PBEsol gives the (100) surface of Cr5Al (Cmmm) (8.2 Å film) (remark: doubtful) a density of states within about 0.2 eV of the Fermi level of 0.879 states/eV per atom, a spin polarisation near the Fermi level of 1.66 % and a largest spin moment on one atom of 1.736 μB.

PBEsol predicts that a (100) thin film of CaCuP₂ (around 10 Å in thickness, indices relative to the ordered structure's axes, outermost Ca exchanged for Y) (remark: doubtful) has a density of states within about 0.2 eV of the Fermi level of 0.359 states/eV per atom.

PBEsol gives the (0 0 1) surface of Ta₂WGe₃Si₃ (C2, No. 5) (slab thickness = 19.8 Å) a density of states within about 0.2 eV of the Fermi level of 0.490 states/eV per atom.

r2SCAN predicts that the (112̄0) surface of La₄InGa₃ (R3̄m, No. 166) (slab thickness = 8.0 Å) (remark: doubtful: the cell's symmetry or starting geometry may have kept it from a lower structure) has a density of states within about 0.2 eV of the Fermi level of 1.119 states/eV per atom.

r2SCAN predicts that the (1 1 0) surface of TiNiAg (I4mm, No. 107) (slab thickness = 8.9 Å) has a density of states within about 0.2 eV of the Fermi level of 0.521 states/eV per atom.

PBEsol gives SrAgIn2Sn (I4mm) a density of states within about 0.2 eV of the Fermi level of 0.230 states/eV per atom.

BEEF-vdW predicts that the (1 1 0) surface of NbCu₂ (I4/mmm, No. 139) (slab thickness = 9.6 Å) has a density of states within about 0.2 eV of the Fermi level of 0.749 states/eV per atom.

HSE06 predicts that the (0 1 0) surface of Mg₂GaGe (P2₁/m, No. 11) (slab thickness = 6.0 Å) has a density of states within about 0.2 eV of the Fermi level of 0.237 states/eV per atom.

r2SCAN gives the (0 0 1) surface of Ti₂As (Pnma, No. 62) (slab thickness = 4.1 Å) a density of states within about 0.2 eV of the Fermi level of 1.234 states/eV per atom.

r2SCAN gives the (112̄0) surface of Nb₂BAs (P6₃/mmc, No. 194) (slab thickness = 8.4 Å) a density of states within about 0.2 eV of the Fermi level of 0.509 states/eV per atom.

rev-vdW-DF2 predicts that La₂PdIn₂ (C2/m, No. 12) has a density of states within about 0.2 eV of the Fermi level of 0.817 states/eV per atom.

PBEsol predicts that the (1 1 0) surface of Y₂CoAg (P4/mmm, No. 123) (slab thickness = 4.7 Å) has a density of states within about 0.2 eV of the Fermi level of 1.211 states/eV per atom, a spin polarisation near the Fermi level of -17.90 % and a largest spin moment on one atom of 0.515 μB.

HSE06 gives the (0 1 0) surface of Zr₂CoSi (Pmc2₁, No. 26) (slab thickness = 15.9 Å) a density of states within about 0.2 eV of the Fermi level of 0.703 states/eV per atom.

PBEsol gives the (1 1 0) surface of Y₅Pd₄Ga (P4/mmm, No. 123) (slab thickness = 4.9 Å) a density of states within about 0.2 eV of the Fermi level of 0.736 states/eV per atom.

HSE06 predicts that a (11-20) film of YNi2Ga (about 12 Å thick (on the ordered crystal's own axes)) has a density of states within about 0.2 eV of the Fermi level of 0.537 states/eV per atom.

PBEsol gives the (10-11) surface of WRh3 (P63/mmc) (15.9 Å film) a density of states within about 0.2 eV of the Fermi level of 0.896 states/eV per atom.

r2SCAN predicts that the (0 0 1) surface of FeCo₆Ni₂ (Immm, No. 71) (slab thickness = 10.5 Å) has a density of states within about 0.2 eV of the Fermi level of 0.868 states/eV per atom, a spin polarisation near the Fermi level of -69.88 % and a largest spin moment on one atom of 2.922 μB.

vdW-DF3-opt1 predicts that the (1 1 0) surface of TiNbCN (C2/m, No. 12) (slab thickness = 7.8 Å) has a density of states within about 0.2 eV of the Fermi level of 0.410 states/eV per atom.

r2SCAN predicts that the (1 1 0) surface of Pt₄Cu (I4/m, No. 87) (slab thickness = 4.3 Å) has a density of states within about 0.2 eV of the Fermi level of 1.551 states/eV per atom.

PBEsol gives the (110) surface of TiTe4 (P4/mcc) (13.7 Å film) a density of states within about 0.2 eV of the Fermi level of 0.288 states/eV per atom.

r2SCAN gives the (1 1 0) surface of V₅Cr₄ (I4/mmm, No. 139) (slab thickness = 12.3 Å) a density of states within about 0.2 eV of the Fermi level of 1.012 states/eV per atom.

LDA predicts that the (1 1 0) surface of LaYNiCu (F4̄3m, No. 216) (slab thickness = 9.8 Å) has a density of states within about 0.2 eV of the Fermi level of 0.908 states/eV per atom.

r2SCAN gives an isolated sheet of 4Hb-TaS₂ (number of layers: 1) a density of states within about 0.2 eV of the Fermi level of 0.511 states/eV per atom.

HSE06 predicts that the (1 0 1) surface of RhGa₄ (P4̄2₁c, No. 114) (slab thickness = 7.9 Å) (remark: doubtful) has a density of states within about 0.2 eV of the Fermi level of 0.188 states/eV per atom.

HSE06 predicts that the (110) surface of MgSc2Ir (Fm-3m) (9.4 Å film) has a density of states within about 0.2 eV of the Fermi level of 0.639 states/eV per atom.

PBEsol predicts that the (11-20) surface of Y2CuAs2 (P63/mmc) (6.1 Å film) has a density of states within about 0.2 eV of the Fermi level of 0.417 states/eV per atom.

r2SCAN predicts that the (1 0 0) surface of Ba₅Sr₄ (I4/mmm, No. 139) (slab thickness = 14.3 Å) has a density of states within about 0.2 eV of the Fermi level of 1.476 states/eV per atom.

WC gives the (1 1 0) surface of VNi (P4/nmm, No. 129) (slab thickness = 10.4 Å) a density of states within about 0.2 eV of the Fermi level of 1.059 states/eV per atom.

r2SCAN predicts that the (112̄0) surface of C40 TiSi₂ (slab thickness = 6.2 Å) has a density of states within about 0.2 eV of the Fermi level of 0.640 states/eV per atom.

HSE06 gives a (10-10) film of Ta2NbP3 (about 10 Å thick ({11-20} on the underlying hexagonal axes), with W for the outermost Ta) a density of states within about 0.2 eV of the Fermi level of 0.390 states/eV per atom.

PBEsol predicts that the (1 0 0) surface of Zr₄NbN₄ (I4/m, No. 87) (slab thickness = 14.1 Å) has a density of states within about 0.2 eV of the Fermi level of 0.422 states/eV per atom.

LDA predicts that the (1 0 0) surface of Zr₂AlSi₂ (Immm, No. 71) (slab thickness = 7.7 Å) has a density of states within about 0.2 eV of the Fermi level of 0.569 states/eV per atom.